First-principles data

We ran r2SCAN+rVV10 on a (100)-oriented AgCuAl surface (space group Imm2) (9.1 Å thick film) (remark: doubtful: it includes the strain energy of another functional's geometry) and found that its surface formation energy is 1.70 J/m2.

When Li4AgCl5 (space group I4/mmm) is calculated with PET-MAD-S 1.6 (machine-learned potential), the arithmetic mean of the Voigt and Reuss shear moduli is 17.08 GPa, the Hill-averaged Young's modulus is 44.48 GPa, the single-crystal elastic constant C11 is 63.12 GPa, the single-crystal elastic constant C12 is 27.23 GPa, the single-crystal elastic constant C13 is 25.00 GPa and the single-crystal elastic constant C33 is 57.08 GPa.

When a Sn-for-In substitution (Sn_In) (next to 4 As) in In2Ga4P3As3 (space group P3m1) (sublattice concentration 1/6) is calculated with GGA-PBE (remark: doubtful), the net magnetic moment of the simulation cell (spin only) is 0.246 μB and the maximum atom-resolved spin moment is 0.035 μB.

When a sheet of InTe (space group P63/mmc) (3 layers) is calculated with HSE06@PBE, the E_vac − E_CBM is 4.01 eV.

We ran rigid-ion Morse (force field) on a (100)-oriented B-type Sc2O3 surface (space group C2/m) (4.3 Å thick film) and found that its surface formation energy is 1.56 J/m2.

When a nanosheet of In5GaTe6 is calculated with r²SCAN, the formation energy per atom is -0.45 eV atom⁻¹.

We ran rev-vdW-DF2 on WMoO6 (space group Pmn21) and found that its directionally averaged hole effective mass (harmonic mean) is 1.875 m_e.

We ran r²SCAN on Ta2O5 (space group Pmmn) and found that its cell parameter a is 3.844 Å, its lattice parameter b is 13.04 Å, its cell parameter along the c axis is 3.873 Å, its calculated density is 7.558 g/cm³, its mean nearest-neighbour distance is 1.917 Å and its shortest interatomic contact is 1.883 Å. As measured, Ta2O5 (orthorhombic) has a density of 8.27 g/cm³.

We ran GGA-PBE on a neutral vacancy on the Ta sublattice (V_Ta) (site 1 of 2) in LiAgTa2O6 (space group R3) (vs. pure elements, 40 atoms/cell) (remark: doubtful: it includes the strain energy of another functional's geometry) and found that its ΔE_f is 12.57 eV.

We ran LAK on Al3InN4 (space group Pm-3m) and found that its computed energy band gap is 2.89 eV.

We ran GGA-PBE on a neutral vacancy on the Cr sublattice (V_Cr) in CrF3 (space group R-3c) (32-atom host supercell, F-rich regime) (remark: doubtful) and found that its ΔE_f is -3.82 eV.

We ran GGA-PBEsol on Li2TiMoO6 (space group R3) and found that its V/N is 10.0 Å³ per atom.